Calculated properties

Ti6MoCo5 [Cmmm] / EAM (force field) (remark: without LO-TO splitting) / highest phonon wavenumber at q = 0 (without LO–TO splitting) 298 cm-1